Calculated properties

CeTl2Sn intermetallic (space group P4/mmm, #123) | DFT (r2SCAN) | principal component of the electric field gradient at the thallium site 24.2 ×10²¹ V/m² | EFG asymmetry parameter η at the Tl site 0.11 | principal component of the electric field gradient at the tin site 22.1 ×10²¹ V/m² | EFG asymmetry parameter η at the Sn site 0.09
NbMn2Ga5 intermetallic (space group I4/mmm, #139) | DFT (r2SCAN) | bulk modulus B_0 111 GPa
scandium hafnium silicide (Sc2HfSi2) (space group P4/mbm, #127) | DFT (r2SCAN) (remark: metallic, and in good metals electrons carry most of the heat) | Pugh's ratio B/G 1.50 | longitudinal wave speed c_L 5.97 km/s | speed of sound (transverse waves) 3.55 km/s | mean sound velocity v_m 3.93 km/s | Debye characteristic temperature 439 K | minimum lattice thermal conductivity κ_min 1.0 W/m-K
yttrium cobalt iridium silicide (Y2CoIrSi4) (space group Amm2, #38) | DFT (r2SCAN) | D(E_F) 0.41 per eV per atom
niobium nickel germanide (NbNiGe) (space group I4/mmm, #139) | DFT (r2SCAN) | plasma frequency ω_p 2.55 eV | RMS Fermi velocity 3.37 ×10⁵ m/s | ρ_0λ product 27.2 ×10⁻¹⁶ Ω m² | smallest principal plasma frequency 2.25 eV | maximum plasma frequency 3.05 eV | best-axis ρλ 20.0 ×10⁻¹⁶ Ω m²
LaRu2SiAs (space group I4mm, #107) | DFT (r2SCAN) | elastic constant C11 270 GPa | elastic constant C12 111 GPa | elastic constant C13 74.5 GPa | elastic constant C33 155 GPa | elastic constant C44 82.9 GPa | elastic constant C66 119 GPa
Cu(IO3)2 (space group P21, #4) | DFT (r2SCAN) | electron effective mass m* 10.00 m0
scandium zirconium silicide (ScZrSi) (space group P4/nmm, #129) | DFT (r2SCAN) | average Bader charge of Sc 1.53 e | average Bader charge of Zr 0.60 e | average Bader charge of Si -2.13 e